crystal & symmetry & method & V/N [Å^3/atom] \\
\hline
silver cobalt selenide AgCo$_{2}$Se$_{4}$ & Fd-3m, no. 227 & r2SCAN+rVV10 & 18.8 \\
calcium magnesium chloride CaMgCl$_{4}$ & P2/m, no. 10 & r2SCAN+rVV10 & 24.2 \\